When the NdNiRuAs₂(112) surface (space group P4/nmm, #129) is calculated with PET-MAD, the transition-state energy for splitting CO by a learned potential, which relaxed the structures is -0.22 eV, the adsorption energy of whole CO by a learned potential, which relaxed the structures is -2.84 eV and the energy of CO's fragments side by side by a learned potential, which relaxed the structures is -1.24 eV.